chalcopyrite-ordered GaSb0.5As0.5; r2SCAN; calculated lowest direct bandgap 0.603 eV [observed: GaSb0.5As0.5 (alloy, F-43m): band gap = 0.81 eV]
TaW3Mo4 [Pmmm], +1.5% biaxial strain in the (100) plane, other dimensions held; AM05; near-Fermi-level density of states (DOS, window half-width ≈ 0.2 eV) 0.542 states/eV per atom
rhombohedral As1 Cd1 In1 S1 [R3m], uniaxially strained by +0.75% along [0001]; B3PW91; calculated lowest direct bandgap 1.025 eV
cubic ordered Ga0.25Al0.75N [P-43m], (111) biaxial strain, ε = +1.5%; PET-OMAD-S+D3(BJ) (machine-learned potential); mean atomic volume 10.8 Å^3/atom
cubic Ga2 O1 Ti6 [Fm-3m]; PBEsol; Hill-averaged shear modulus GH 58.55 GPa; E_Hill 155.2 GPa; elastic tensor component C11 185.1 GPa; elastic tensor component C12 130.0 GPa; elastic tensor component C44 96.48 GPa; Poisson's ratio νH in the Hill approximation 0.326
tetragonal Hf2 In1 Nb2 [I4/mmm]; PET-OMat-S (machine-learned potential) (remark: without LO-TO splitting); highest Γ-point phonon frequency 223 cm-1
monoclinic ordered AgInTe1.5Se0.5 [C2]; r2SCAN+D3(BJ); calculated band-gap energy 0.53 eV
trigonal Be1 H1 Sb1 Sr1 [P3m1]; WC (remark: doubtful: it includes the strain energy of another functional's geometry); formation enthalpy -0.64 eV atom⁻¹
SbInO3 [Pna21]; AM05; calculated band-gap energy 2.35 eV
trigonal ordered LaAuSb0.5P0.5 [P3m1]; PBEsol; lowest zone-center optical phonon frequency (negative if imaginary) 64.60 cm-1
tetragonal Cu3 Hf2 Pd1 [P4mm]; r2SCAN+D3(BJ)+SOC; mean atomic volume 15.1 Å^3/atom
tetragonal Hf3 Pt1 Rh2 [P4/mmm]; SCAN (remark: doubtful: it includes the strain energy of another functional's geometry); formation enthalpy -1.03 eV atom⁻¹